DFT results

Within r2SCAN with HSE06 band edges, the interface between Al3Si and Al2O3 (remark: a learned potential made the glass; doubtful) is found to have a hole barrier of 4.75 eV.